Formula	Symmetry	Case	Functional	Remark	Result
TaP	#109	Sc dopant on a Ta site (ScTa), 1/18 substitution	PBEsol	doubtful	substitution energy 0.03 eV
LiCeCu2P2	P-3m1	(11-20) surface, 4.0 Å film	optPBE-vdW	-	conduction band minimum below the vacuum level 3.33 eV
GaAl3N3As	#156	neutral N vacancy (VN) (next to 1 Al and 3 Ga), periodic cell with 32 atoms	r2SCAN	-	mean density of states in a window of roughly ±0.4 eV centred on E_F 0.122 states/eV per atom
YVO4	#141	Lu dopant on an Y site (Lu_Y), 1/6 substitution	HSE06	-	lattice parameter a 7.109 Å; cell parameter along the c axis 6.253 Å; average distance from the dopant site to its 8 nearest neighbors 2.349 Å; change in average atomic volume -0.541 %
La4NP2Sb	#63	-	r2SCAN	doubtful: it includes the strain energy of another functional's geometry	formation energy -1.65 eV/atom
Ir4Co5	#139	(110) slab, thickness t = 11.0 Å	r2SCAN+rVV10	-	electron work function 4.88 eV
HfPd2Cu	P4/mmm	(110) surface, 7.1 Å film	PBEsol	-	surface energy σ 1.59 J/m²
SnGe2C	P-6m2	neutral C vacancy, 32-atom cell	rVV10	-	computed E_LUMO − E_HOMO 0.000 eV
Zr2PdNiCu2Ga2	P-4m2	neutral Zr vacancy, 32-atom cell, from the pure elements	PBEsol	-	ΔE_f 0.87 eV
PbSn3Te2Se2	#65	-	SG4	-	G_Hill 29.25 GPa; E_Hill 73.62 GPa; Poisson's ratio (Voigt–Reuss–Hill average) 0.259; v_L (polycrystal) 3.589 km s⁻¹; speed of sound (shear waves, polycrystal) 2.048 km s⁻¹; Θ_D (elastic) 220.4 K
Ti2MnIr2CoAl2	#115	-	PBEsol+DMFT	-	long-time d-shell moment in the paramagnet (maximum over sites) 0.563 μ_B; maximum instantaneous local moment of a d shell 1.950 μ_B
Sc3GeTe2	C2/c	(010) surface, 6.0 Å film	HSE06	-	electron work function 3.61 eV
ZrRuIn	#63	-	PBEsol	-	cell volume per atom 18.6 Å³/atom
BaZnSi	#194	(11-20) slab, thickness t = 8.6 Å	HSE06	-	computed energy gap 0.43 eV
LaFe2C2	#70	(010) slab, thickness t = 8.5 Å	PBEsol	-	surface energy σ 1.66 J/m²
BaRhPt2Ga4	R-3m	Pd substituting for Rh, 1 in 4	AM05	doubtful: it includes the strain energy of another functional's geometry	substitution energy 0.05 eV
TiV2Mn	#71	(100) slab, thickness t = 4.4 Å	r2SCAN	doubtful	mean density of states in a window of roughly ±0.2 eV centred on E_F 0.834 states/eV per atom; degree of spin polarisation around E_F 45.47 %; maximum site-projected spin moment 4.172 μ_B
Ba2OsHO6	Cm	-	r2SCAN+rVV10	not the ground state	computed largest gap near E_F 1.005 eV; computed E_LUMO − E_HOMO 0.158 eV
HgB4O7	Pmn21	-	HSE06	-	computed largest gap near E_F 4.167 eV; computed E_LUMO − E_HOMO 3.578 eV
TiMoC	#109	(110) slab, thickness t = 7.5 Å	PBEsol	-	mean density of states in a window of roughly ±0.2 eV centred on E_F 0.703 states/eV per atom
Ga3AlN2Sb2	#1	neutral Sb vacancy (VSb) (next to 2 Al, 2 Ga and 4 Sb), periodic cell with 32 atoms	BLYP	-	mean density of states in a window of roughly ±0.4 eV centred on E_F 0.198 states/eV per atom
CaCu3Ir4O12	#204	Ag dopant on a Cu site (AgCu), 1/6 substitution	r2SCAN	-	mean density of states in a window of roughly ±0.4 eV centred on E_F 0.632 states/eV per atom
YAlO3 perovskite	-	Cd dopant on an Y site (CdY), 1/8 substitution	HSE06	doubtful: it includes the strain energy of another functional's geometry	substitution energy 9.32 eV
Li2SiTeSe2	#36	-	WC	-	cell volume per atom 25.0 Å³/atom